Computed values

* antimony(V) oxide (Sb₂O₅) (C2/c, No. 15): r²SCAN+rVV10 magnetic moment per atom 0.00 μ_B/atom